First-principles data

amorphous Si–S (50 at.% Si and 50 at.% S) by r2SCAN+rVV10 (remark: a learned potential made the glass; this method failed its lab check; its conductivities tend to be low) → AF thermal conductivity at 300 K 0.333 W/(m·K), D_th at 300 K 0.249 mm²/s
amorphous Sn0.56In0.24Si0.12W0.08O1.96 by r2SCAN+rVV10 (remark: a learned potential made the glass; this method failed its lab check; its conductivities tend to be low) → AF thermal conductivity at 300 K 0.673 W/(m·K), D_th at 300 K 0.290 mm²/s
amorphous Si0.89Zr0.11O2 by r2SCAN+rVV10 (remark: a learned potential made the glass; the cells have voids; this method failed its lab check; its conductivities tend to be low) → AF thermal conductivity at 300 K 0.815 W/(m·K), D_th at 300 K 0.485 mm²/s
amorphous Ge0.12As0.3Te0.26S0.32 by r2SCAN+rVV10 (remark: a learned potential made the glass; this method failed its lab check; its conductivities tend to be low) → AF thermal conductivity at 300 K 0.143 W/(m·K), D_th at 300 K 0.109 mm²/s
amorphous Ge0.24As0.07Te0.29Se0.4 by r2SCAN+rVV10 (remark: a learned potential made the glass; this method failed its lab check; its conductivities tend to be low) → AF thermal conductivity at 300 K 0.128 W/(m·K), D_th at 300 K 0.104 mm²/s
amorphous As0.29Sb0.2Te0.51 by r2SCAN+rVV10 (remark: a learned potential made the glass; this method failed its lab check; its conductivities tend to be low) → AF thermal conductivity at 300 K 0.139 W/(m·K), D_th at 300 K 0.114 mm²/s
amorphous Ge0.38S0.62 by r2SCAN+rVV10 (remark: a learned potential made the glass; this method failed its lab check; its conductivities tend to be low) → AF thermal conductivity at 300 K 0.228 W/(m·K), D_th at 300 K 0.163 mm²/s
amorphous SiZrAlOxNy (Si:Zr:Al = 79:16:5, O:N = 54:46) by r2SCAN+rVV10 (remark: a learned potential made the glass; this method failed its lab check; its conductivities tend to be low) → AF thermal conductivity at 300 K 0.990 W/(m·K), D_th at 300 K 0.491 mm²/s
amorphous Hf78Ta22 oxide by r2SCAN+rVV10 (remark: a learned potential made the glass; this method failed its lab check; its conductivities tend to be low) → AF thermal conductivity at 300 K 0.808 W/(m·K), D_th at 300 K 0.327 mm²/s
amorphous Si–C–N (36 at.% Si, 29 at.% C and 35 at.% N, mass density 2.756 g cm⁻³) by r2SCAN+rVV10 (remark: a learned potential made the glass; this method failed its lab check; its conductivities tend to be low) → AF thermal conductivity at 300 K 1.32 W/(m·K), D_th at 300 K 0.656 mm²/s
amorphous Sb0.34Te0.66 by r2SCAN+rVV10 (remark: a learned potential made the glass; this method failed its lab check; its conductivities tend to be low) → AF thermal conductivity at 300 K 0.171 W/(m·K), D_th at 300 K 0.148 mm²/s
amorphous Zn0.55In0.16Sn0.15Si0.14O1.37 by r2SCAN+rVV10 (remark: a learned potential made the glass; this method failed its lab check; its conductivities tend to be low) → AF thermal conductivity at 300 K 0.713 W/(m·K), D_th at 300 K 0.281 mm²/s
amorphous Al0.54Ba0.25Si0.16B0.05O1.455 by r2SCAN+rVV10 (remark: a learned potential made the glass; this method failed its lab check; its conductivities tend to be low) → AF thermal conductivity at 300 K 0.685 W/(m·K), D_th at 300 K 0.362 mm²/s
amorphous Sn73Al27 oxide by r2SCAN+rVV10 (remark: a learned potential made the glass; this method failed its lab check; its conductivities tend to be low) → AF thermal conductivity at 300 K 0.860 W/(m·K), D_th at 300 K 0.346 mm²/s
amorphous Zn56Sn44 oxide by r2SCAN+rVV10 (remark: a learned potential made the glass; this method failed its lab check; its conductivities tend to be low) → AF thermal conductivity at 300 K 0.792 W/(m·K), D_th at 300 K 0.304 mm²/s
amorphous Ge36Sb31Te33 by r2SCAN+rVV10 (remark: a learned potential made the glass; this method failed its lab check; its conductivities tend to be low) → AF thermal conductivity at 300 K 0.173 W/(m·K), D_th at 300 K 0.131 mm²/s